RPBE//rev-vdW-DF2 predicts that loss of one H atom from adsorbed CH3CHCHC(CH3)O to the surface, forming CH3CCHC(CH3)O* and H*, on Al-terminated NiAl(100) (remark: not checked against measurements) has a reaction energy (each species adsorbed separately) of 0.07 eV.

DFT-r2SCAN predicts that Co diffusion along the (20-21)[1-210] symmetric tilt grain boundary in hcp Ru (remark: this method missed its lab check) has an activation energy including any defect formation (along [1-210]) of 3.14 eV, an activation energy including any defect formation (along [10-1-4]) of 4.31 eV, an activation energy in the easiest direction minus the bulk's of -1.66 eV and an activation energy in the easiest direction minus the bulk's, plus the segregation energy of -1.99 eV.

DFT-r2SCAN gives a Zn atom (bonded to 4 O; 2.57 Å from the defect) at interstitial H (charge -1; as a hydroxyl; nearest metals Zn at 2.4 Å, Zn at 2.4 Å, Zn at 2.5 Å, Zn at 2.6 Å and Zn at 2.6 Å) in amorphous In-Zn oxide (In:Zn = 1:5) (remark: such values missed their lab check; a learned potential made the glass; it may ionize in a larger cell; metals trap two of the electrons, and in HSE06 such forms are almost never as stable as charge +1; includes a lasting rearrangement of the glass) a quadrupole coupling C_Q of ⁶⁷Zn of 20.4 MHz and a field-gradient asymmetry η of 0.31.

r2SCAN on r2SCAN+rVV10 geometries predicts that a vacuum-separated ZrO2 (001) slab containing 6 cation layers and constructed from the monoclinic structure (space group P21/c) (2×1 cell, bare, doped with 2 Y for Zr and 1 O vacancy per 54 Å² cell, dopants in the outermost cation layer) (remark: the same calculation in r2SCAN+rVV10 missed its lab check; the doped film is only metastable with the dopants in the middle) has a segregation energy from the film's middle (negative if favorable) of -0.518 eV per Y.

r2SCAN ΔSCF on HSE06 geometries gives a Si atom (bonded to 3 N at 1.67 to 1.70 Å and 1 Se at 2.72 Å; bonded to the added Se; 5.8 Å into the amorphous Si3N4 from the other interface) at an N dangling bond (backed by two Si) with Se in place of the N (charge +2; 5.3 Å into the amorphous Si3N4 from the interface) in a stack of SiO2 on Si3N4 (remark: atoms' shifts narrowly missed their lab check; one small model of the interface; the frozen core made Si's shifts 12% too large in test molecules) a core-level Si 2p binding-energy shift (relative to the same atom without the defect) of 1.36 eV.

DFT-r2SCAN gives an O atom (bonded to 2 Ga and 2 Zn; 3.41 Å from the defect) at interstitial H (charge +1; as a hydroxyl; nearest metals Ga at 2.4 Å, Ga at 2.4 Å, Zn at 2.4 Å, Ga at 2.8 Å and Zn at 3.1 Å) in amorphous In-Ga-Zn-O (In:Ga:Zn = 1:4:1) (remark: such values missed their lab check; a learned potential made the glass) a quadrupole coupling C_Q of ¹⁷O of 4.19 MHz and a field-gradient asymmetry η of 0.06.

r2SCAN molecular dynamics predicts that one impact of a neutral 25 eV Ne atom on (100) surface of silicon, initially bare with p(2×2) buckled dimers, after addition of 13.5 fluorine atoms per square nanometer (incident along the normal, aimed at a point 0.1 Å from the highest Si atom, on a line that passes 1.30 Å from F 0.8 Å above the top and 1.50 Å from F 0.6 Å above the top, slab at 0 K, depths below the host's highest atom, negative above it) (remark: one trajectory, not a mean) has a depth of the projectile (at 34.4 fs) of -1.67 Å, a depth of the projectile (at 43.4 fs) of -2.16 Å, a depth of the projectile (at 52.3 fs) of -2.66 Å, a depth of the projectile (at 61.2 fs) of -3.17 Å and a depth of the projectile (at 70.1 fs) of -3.67 Å.

HSE06 ΔSCF on r2SCAN+rVV10 geometries predicts that a Ga atom (in C2H6GaN; bonded to N, and to 2 O of the surface) of the adsorbed product of the step O-Ga(NMe2)2* + H → O-Ga(NMe2)* + HNMe2 (earlier: Ga(NMe2)3 monomer binds at O-H and loses NMe2 as HNMe2) on SiO2(101) (α-cristobalite, single SiOH: 4.9 nm⁻²) (coverage 0.61 per nm²) (remark: its lab check passed, but had no case like this; its calibration, in a metal, may not carry over; the product may have lower forms; about the mean of a spin-split line) has a core-level Ga 2p3/2 binding energy (from the vacuum level of the adsorbate-free surface, calibrated to one measured line) of 1123.51 eV.

CCSD(T)//ωB97X-D3(BJ) gives the gas-phase dissociative ionization e⁻ + Si2Br6 → SiBr3SiBr2⁺ + Br + 2 e⁻ (parent molecule: hexabromodisilane) (remark: not checked against measurements) a thermochemical threshold energy at 0 K of 11.12 eV.

DFT-r2SCAN predicts that monoclinic HfO2 of space group P21/c doped with Al (3.12% of cation sites) and Y (3.12% of cation sites), compensated by vacancies on 1.56% of O sites (stress-free, one quasi-random Hf30AlYO63 cell) (remark: not checked against measurements) has an energy relative to the polar Pca21 phase of -56.5 meV per formula unit.

RPBE//rev-vdW-DF2 predicts that the reaction SiH2Cl2* → SiH2Cl* + Cl* on Si-terminated MnP-type RhSi(011) (axes b < a < c) precovered with 4.4 PF3 per nm² (1.58 nm² cell) (remark: the reactant is unbound in this method, so this means little) has an activation barrier from the adsorbed reactant of 2.56 eV.

DFT-r2SCAN gives S at the Σ5 (001) twist grain boundary in fcc Ir (1.35 solute atoms per nm²) (remark: this method missed its lab check) a segregation energy from its most stable site in bulk Ir (negative if bound) (most stable site) of -1.75 eV.

PBEsol (partly with r2SCAN force constants) + T-matrix gives Cd on a lattice site (CdC) in diamond (C) (charge -2) (remark: not checked against measurements; from a small supercell, whose images affect the defect strongly) a lowest resonant phonon-scattering frequency (sharp or broad, from the scattering phase shifts) of 5.8 THz.

DFT-r2SCAN gives a Zn atom (bonded to 5 O; 2.95 Å from the defect) at interstitial H (charge -1; as a hydroxyl; nearest metals Zn at 2.3 Å, Zn at 2.4 Å, Ga at 2.6 Å, Zn at 2.9 Å and Ga at 2.9 Å) in a-GaZnO (Ga:Zn = 1:1) (remark: such values missed their lab check; a learned potential made the glass; metals trap two of the electrons; includes a lasting rearrangement of the glass) a quadrupole coupling C_Q of ⁶⁷Zn of -16.7 MHz and a field-gradient asymmetry η of 0.80.

DFT (LDA) predicts that an antiparallel bilayer of GaSe-type AlSe on HfSe2 sliding from AbC AccA to AbC BaaB stacking (sites lettered from the bottom, anions in capitals, strained to a common lattice) (remark: not checked against measurements) has a lattice constant of 3.685 Å, a change in the electrostatic potential step (vacuum above minus below) of -114.7 mV, a switchable 2D polarization (half the magnitude of the change in the vertical dipole per area) of 0.508 pC/m, a sliding barrier (out of AbC AccA stacking) of 25.19 meV per unit cell, a sliding barrier per area (out of AbC AccA stacking) of 2.142 meV/Å² and a sliding barrier (out of AbC BaaB stacking) of 4.50 meV per unit cell.

rev-vdW-DF2 predicts that SiH4 on the N(CH3)2-modified Mo3Si(110) slab (silicon termination, initial N(CH3)2 surface density 3.7 per nm²) (1.35 nm² cell) (remark: this method missed its lab check on clean surfaces; the search may have missed a lower arrangement of the layer) has an adsorption energy (negative if bound) of -1.03 eV and a change in adsorption energy from the clean surface (positive if weaker) of 0.36 eV.

r2SCAN+rVV10 gives the etch step *TiCl3 + *Cl → TiCl4(g) (the Ti is an adatom, and takes Cl from the terrace) on Ti(0001) bearing 3.4 terrace Cl per nm² (1.19 nm² cell) (remark: not checked against measurements; r2SCAN+rVV10's magnetism here may be an artefact; the products lie above the transition state; the saddle covers only part of the step) an activation barrier of 0.29 eV and an overall barrier (largest rise from any state to a later one, desorption included) of 5.43 eV.

r2SCAN on HSE06 geometries predicts that Ru on Zr's site in monoclinic ZrO2 in P21/c (charge -1, spin 1/2, about C1 symmetry, nucleus: Ru with 6 O at 1.99 to 2.23 Å, part of the defect and with the most spin) (remark: transition-metal guests' couplings missed their lab check; the orbital term is left out, and may be large) has an isotropic ¹⁰¹Ru hyperfine coupling a of 88.8 MHz and an axial ¹⁰¹Ru hyperfine coupling b (A∥ = a + 2b) of 24.5 MHz.

DFT-r2SCAN predicts that diffusion of the F interstitial or interstitialcy along the (11-21) twin boundary in WC-type TaN (remark: not checked against measurements) has a segregation energy from the same defect in bulk TaN (negative if bound) of -1.11 eV.

HSE06 on r2SCAN geometries predicts that Zn-doped 3C-SiC (F-43m) with 3.12% of the Si sites substituted (1.5×10²¹ cm⁻³) (periodic array of neutral dopants, at the undoped r2SCAN lattice, no spin-orbit coupling) (remark: not checked against measurements; its carriers are neither clearly free nor bound) has a shift of the conduction band edge on doping (aligned at the host's cores) of 0.150 eV, a spectral weight kept by the conduction band edge of 96 %, a share of the conduction band edge on Zn of 2.2 % and a spin splitting of the conduction band edge (minority minus majority) of 0.012 eV.

DFT-PBEsol predicts that polar orthorhombic (Pca21) HfO2 with Y on 6.25% of the cation sites and compensating vacancies on 1.56% of the O sites, with the dopants filling adjacent cation planes in turn, normal to the polar phase's c axis (stress-free, Hf30Y2O63 cell, uniform polarization reversal with the polar and spacer layers swapping roles) (remark: the same calculation in r2SCAN+rVV10 missed its lab check; another path to the same state is lower; real films switch at far lower fields) has an intrinsic coercive field from the path's steepest slope (forward) of 16.4 MV/cm and an intrinsic coercive field from the path's steepest slope (backward) of 15.2 MV/cm.

RPBE on r2SCAN geometries gives the recoil ejection of Cl from the surface of p(2×2)-reconstructed Ge(100) slab (initially adsorbate-free, tilted dimers) with HCl added at an areal density of 4.7 nm⁻² (kick along the outward normal to the Cl atom, which has 1 Cl-Ge bond to the surface and is outermost, 1.28 nm² cell at 0 K) (remark: the same calculation in r2SCAN missed its lab check on differences between elements' cohesive energies) a frozen-atom removal energy (to take neutral Cl far away with every atom frozen) of 3.44 eV.

rev-vdW-DF2//r2SCAN+rVV10 gives the reaction H2S(g) → S(surface) + H2(g) on rhodium (100) surface, bare before adsorption, with 3.5 × 10¹⁴ S atoms/cm² adsorbed (1.15 nm² cell) (remark: r2SCAN+rVV10 missed its lab check) a mean reaction energy (from zero up to this coverage) of -2.91 eV.

DFT-r2SCAN predicts that vacancy-mediated migration of Ga in Ru2Al3 in No. 139 (on Ru's site, paired with a vacancy of Ru) has a Bader charge of Ga (at the transition state) of -0.83 e, a magnetic moment of Ga (at the transition state) of 0 μB, a relaxation volume (at the transition state) of 7.6 Å³, a shortest Ga-Al distance (at the transition state) of 2.61 Å and a shortest Ga-Ru distance (at the transition state) of 2.78 Å.

optB88-vdW//rev-vdW-DF2 gives the reaction Hf(HN(CH3)2)(N(CH3)2)CpN* → Hf(N(CH3)2)CpN* + HN(CH3)2* on Hf/N-terminated HfN(100) (remark: the same calculation in rev-vdW-DF2 missed its lab check; the barrier may be far too high, as the path may not begin at the reactant's lowest pose; no saddle, as the path falls straight to the products) an energy of the proposed path's top above the adsorbed reactant of 0.81 eV.

PBEsol on HSE06 geometries gives Ir incorporated on the Ti sublattice (IrTi) in rutile TiO2 (charge +3, spin 1, about D2h symmetry, nucleus: Ir with 6 O at 1.88 to 1.89 Å, part of the defect and with the most spin) (remark: transition-metal guests' couplings missed their lab check; the ground state is unsure; the orbital term is left out, and may be large; the isotropic part lacks core polarization) an axial ¹⁹³Ir hyperfine coupling b (A∥ = a + 2b) of 8.11 MHz.

optB88-vdW//rev-vdW-DF2 gives the decomposition of adsorbed WOF to adsorbed WF and adsorbed O on silicon-terminated tetragonal WSi2(112) with 9.6 preadsorbed oxygen atoms per square nanometer (1.24 nm² cell) (remark: the same calculation in rev-vdW-DF2 missed its lab check on clean surfaces' barriers; the layer has a lower arrangement that the search missed; the barrier may be too high, as the path starts above the reactants' lowest state; the saddle has no imaginary mode on a rigid slab; the surface itself rearranges; the layer rearranges into a higher form than its reference, and a lower one may exist; the search may have missed a lower arrangement of the layer; may include a further rebuilding of the surface; the barrier may be too low, as DFT didn't follow the whole path) an energy of the transition state less that on the clean surface, both relative to the gas of 1.01 eV.

rev-vdW-DF2 predicts that Al(111) with adsorbed NF3 and no other surface species or termination layer (coverage 0.91 per nm², intact) (remark: the same calculation in r2SCAN+rVV10 missed its lab check; at best metastable, as a reacted form is lower in r2SCAN+rVV10) has an adsorption energy (negative if bound) of -0.13 eV.

LAK on r2SCAN geometries gives an O atom (bonded to 2 In and 1 Ga; 3.76 Å from the defect) at an O vacancy with one H 2.7 Å away (charge -1; as H on metal; the missing O was bonded to 1 In, 1 Ga and 1 Zn; the metals nearest to the vacant site are In at 1.3 Å, Ga at 1.6 Å, Zn at 2.7 Å, In at 3.1 Å and Ga at 3.4 Å) in a-InGaZnO4 model prepared by cooling at 270 K/ps (remark: such values missed their lab check; a learned potential made the glass; metals trap two of the electrons, and in HSE06 such forms are almost never as stable as charge +1) a quadrupole coupling C_Q of ¹⁷O of 4.32 MHz.

DFT-r2SCAN gives an added Sn atom in WC in P-6m2 (having taken the site of one C, which it pushed off) a Bader charge of Sn of -0.02 e, a magnetic moment of Sn of 0 μB, a relaxation volume of 26.6 Å³, a shortest Sn-W distance of 2.44 Å and a shortest Sn-C distance of 2.81 Å.

DFT-HSE06 gives polar orthorhombic (Pca21) Hf0.75Zr0.25O2 with Ge on 3.12% of the cation sites (stress-free, one quasi-random Hf23Zr8GeO64 cell, single domain, axis 1 the long one and 3 along the polarization as counted from fluorite) (remark: not checked against measurements) an elastic constant C11 of 324 GPa, an elastic constant C22 of 405 GPa, an elastic constant C33 of 405 GPa, an elastic constant C23 of 132 GPa, an elastic constant C13 of 90 GPa and an elastic constant C12 of 123 GPa.

DFT-HSE06 predicts that a Mg–Si defect pair (MgB–SiB) in BN in No. 216 (charge +1, spin 1/2, about Cs symmetry, nucleus: Si with 4 N at 1.65 to 1.69 Å, part of the defect, 4.29 Å from the atom with the most spin) (remark: the isotropic part lacks core polarization) has an isotropic ²⁹Si hyperfine coupling a of 1.29 MHz and an axial ²⁹Si hyperfine coupling b (A∥ = a + 2b) of -0.43 MHz.